First-principles data

Mo(CO)6 adsorbed on bare α-quartz SiO2(0001), closed by siloxane bridges (coverage 0.70 per nm², intact) was studied in r2SCAN+rVV10, where its d<sub>min</sub>(O_ads···O_surf), nonbonded equals 3.04 angstrom.